Simulation summary

[r2SCAN meta-GGA] monoclinic NbCo (space group P21/m): average DOS within approximately ±0.4 eV of the Fermi level = 0.705 states/eV per atom
[SevenNet-l3i5 (machine-learned potential)] Mg4ZnSTeSe3 (space group P1): GH = 16.42 GPa, polycrystalline Young's modulus (Hill) = 43.88 GPa, Γ-point frequency of the computational cell's topmost phonon branch = 309.3 1/cm, mixing energy relative to Mg4ZnSSe4 and Mg4ZnSTe4 in the P1 structure = 13.48 meV atom⁻¹, Voigt-Reuss-Hill Poisson ratio ν_VRH = 0.336, polycrystalline longitudinal sound velocity = 4.379 km/s
[N12] Yb5Cu2Cd (space group I4/mcm), neutral Cd vacancy, 32-atom cell (remark: doubtful): average DOS within approximately ±0.4 eV of the Fermi level = 0.611 states/eV per atom
[DFT-LDA] cubic Ca2RuH6 (space group Fm-3m) (remark: doubtful: it includes the strain energy of another functional's geometry): formation energy per atom = -0.87 eV per atom
[LAK] hexagonal ZrWN2 (space group P-6): average DOS within approximately ±0.4 eV of the Fermi level = 0.151 states/eV per atom
[HSE06+D3(BJ)] monoclinic TaMoS3Te (space group Pm), V_Ta^{×} (4-fold site), 24-atom cell, from the pure elements (remark: doubtful: it includes the strain energy of another functional's geometry): formation energy E_f = 4.27 eV
[HSE06 hybrid DFT] monoclinic BaPt3 (space group C2/m), Ca_Ba (20-fold site), 1 in 9 (remark: doubtful: it includes the strain energy of another functional's geometry): energy of substitution = 0.08 eV
[DFT-LDA] CsAgTeS3 (space group P21/c), Mg substituting for Ag, 1 in 4 (remark: doubtful): M_tot per cell = 0.006 μB, highest spin magnetic moment among all atomic sites = 0.001 μB